Calculated properties

rock-salt CoO (space group Fm-3m), double counting: following, kelvin: 600 by PBEsol+DMFT at 600 K => magnetic-ion share of the DMFT DOS at the gap edge where that share is smaller (0 if gapless or if a wide band sets the gap) 0.0 %, DMFT average long-lived local moment per Co atom 2.9 μ_B
TiHgB (space group P-3m1) by r²SCAN => magnetization M 0.00 μ_B/atom
Ca2SBr2 (space group P-3m1) by HSE06 => computed energy gap 4.52 eV
SiBrF3 (space group R3m) by rev-vdW-DF2 => volume per atom 23.0 Å^3/atom
MgCo7 (space group Fm-3m) by r²SCAN => formation energy 0.13 eV atom⁻¹
YbMgIn (space group P-62m) by r²SCAN => elastic shear modulus 24.8 GPa, Young's modulus 62 GPa
Pd2CuZn (space group P4/mmm), NM calculation by r²SCAN => bulk modulus B0 169 GPa
MnCoPt2 (space group I-4m2) by r2SCAN+rVV10 => volume per atom 14.0 Å^3/atom
URhGa5 (space group P4/mmm) by r²SCAN => ρ 9.05 g/cm³, decomposition energy (negative if stable) -37 meV/atom, E_coh per atom 4.13 eV atom⁻¹, electronic density of states at the Fermi level N(EF) 0.38 per eV per atom
La2NiTcO6 (space group P63/mmc) by r2SCAN+rVV10 => formation energy -2.32 eV atom⁻¹
YCuGeH (space group P-6m2) by r²SCAN => ρ 6.54 g/cm³, E_coh per atom 4.16 eV atom⁻¹, electronic density of states at the Fermi level N(EF) 0.34 per eV per atom
TlSbS2 (space group P-1) by r²SCAN => volume per atom 27.2 Å^3/atom
Ta3I7 (space group C2/m) by r2SCAN+rVV10 => formation energy -0.52 eV atom⁻¹
NO3Br (space group P212121) by r2SCAN+D4 => volume per atom 15.7 Å^3/atom
NaPa(AsO4)2 (space group I-4m2) by r²SCAN => computed energy gap 3.30 eV
PClF4 (space group Cmcm) by r2SCAN+D4 => formation energy -2.40 eV atom⁻¹